Calculated properties

H-covered Si(001)-2×1, reaction H* + H* → H2(g) (recombinative desorption) at neighbouring atoms of two dimers in one row (Ge-H and Ge-H), 2.36 nm² cell | RPBE//r2SCAN+rVV10 (remark: r2SCAN+rVV10 missed its lab check on barriers) | reaction barrier 1.41 eV | reverse reaction barrier relative to the adsorbed product state -0.02 eV | E_a,overall incl. desorption (largest energy increase from any state to a later one) 1.43 eV